1. ScHfTi6N8 (scandium hafnium titanium nitride) (space group Fm-3m): r²SCAN formation energy -1.94 eV/atom
2. (201) L10 AuPd surface: r²SCAN surface energy 1.40 J/m2
3. Ru2CrGe (ruthenium chromium germanide) (space group Fm-3m): r²SCAN formation energy -0.30 eV/atom
4. Na2ZnO2 (sodium zinc oxide) (space group P21/c): r²SCAN density 3.68 g/cm³, energy above competing phases -4 meV/atom, cohesive energy 3.40 eV/atom